Simulation summary

PBEsol on HSE06 geometries run on diamond cubic Si (Fd-3m, cubic), N–C defect pair (N_Si–C_Si), charge 0, spin 1/2, about C3v symmetry, nucleus: Si with 4 Si at 2.35 to 2.36 Å, 6.14 Å from the atom with the most spin, mean of 3 alike (remark: sensitive to the k-mesh; the isotropic part lacks core polarization) finished: ²⁹Si Fermi contact term = -3.85 MHz, axial spin-dipolar term b of the ²⁹Si A-tensor (A∥ = a_iso + 2b) = -1.34 MHz
r2SCAN on HSE06 geometries run on α-quartz SiO2 (P3221), B on Si's site, charge 0, spin 1/2, about C1 symmetry, nucleus: Si with 4 O at 1.60 to 1.66 Å, 1.66 Å from the atom with the most spin (remark: the isotropic part lacks core polarization) finished: ²⁹Si Fermi contact term = 41.4 MHz, axial spin-dipolar term b of the ²⁹Si A-tensor (A∥ = a_iso + 2b) = -0.75 MHz
PBEsol on HSE06 geometries run on 4H-SiC, N–P defect pair (N_i–P_Si), 4H polytype, charge +1, spin 1/2, on the quasi-cubic site of Si, about C1 symmetry, nucleus: Si with 1 N at 1.72 Å and 3 C at 1.84 to 1.91 Å, 2.53 Å from the atom with the most spin, mean of 2 alike (remark: the isotropic part lacks core polarization) finished: ²⁹Si Fermi contact term = -72.9 MHz, axial spin-dipolar term b of the ²⁹Si A-tensor (A∥ = a_iso + 2b) = -5.04 MHz
r2SCAN on HSE06 geometries run on sinoite (Si2N2O), Fe substitutional on Si, charge -2, spin 2, about C1 symmetry, nucleus: Si with 1 O at 1.56 Å and 3 N at 1.74 to 1.75 Å, 3.13 Å from the atom with the most spin (remark: the isotropic part lacks core polarization) finished: ²⁹Si Fermi contact term = -6.29 MHz, axial spin-dipolar term b of the ²⁹Si A-tensor (A∥ = a_iso + 2b) = -0.60 MHz
DD-PBE0 on HSE06 geometries run on β-Si3N4, vacancy–C defect pair (v_Si–C_Si), charge 0, spin 1, about C1 symmetry, nucleus: Si with 4 N at 1.70 to 1.84 Å, 3.02 Å from the atom with the most spin (remark: the ground state is unsure; the isotropic part lacks core polarization) finished: ²⁹Si Fermi contact term = 5.93 MHz, axial spin-dipolar term b of the ²⁹Si A-tensor (A∥ = a_iso + 2b) = -0.66 MHz
PBEsol on HSE06 geometries run on zinc-blende SiGe, missing Si atom, an ordered alloy, charge -2, spin 1, about C3v symmetry, nucleus: Si with 4 Ge at 2.40 to 2.41 Å, 6.22 Å from the atom with the most spin, mean of 6 alike (remark: the ground state is unsure; the isotropic part lacks core polarization) finished: ²⁹Si Fermi contact term = -5.01 MHz, axial spin-dipolar term b of the ²⁹Si A-tensor (A∥ = a_iso + 2b) = -0.96 MHz
DD-PBE0 on HSE06 geometries run on hafnon (HfSiO4), missing Hf atom, charge -3, spin 1/2, about Cs symmetry, nucleus: Si with 4 O at 1.60 to 1.69 Å, 1.69 Å from the atom with the most spin (remark: this charge is never the stable one; the isotropic part lacks core polarization) finished: ²⁹Si Fermi contact term = 33.1 MHz, axial spin-dipolar term b of the ²⁹Si A-tensor (A∥ = a_iso + 2b) = -0.98 MHz